compound & symmetry & case & theory & lowest zone-center optical phonon frequency (negative if imaginary) [cm-1] \\
\hline
Ti3GaC & Cmcm & -0.8% uniaxial strain along [001] & MACE-MPA-0 (machine-learned potential) & 116.4 \\